DFT results

Compound  System  Theory  Length of the breaking B–Br bond [Å]  B-Br Mayer bond order (breaking bond)  Length of the breaking Si–Cl bond [Å]  Si-Cl Mayer bond order (breaking bond)  Length of the developing boron–chlorine bond [Å]  Mayer bond order of the developing boron–chlorine bond
transition state for the gas-phase ligand-exchange reaction BBr3 + SiCl(CH3)3 → BBr2Cl + SiBr(CH3)3  on the S = 0 spin surface  ωB97X-D3(BJ)  2.05  0.92  2.53  0.47  1.89  0.91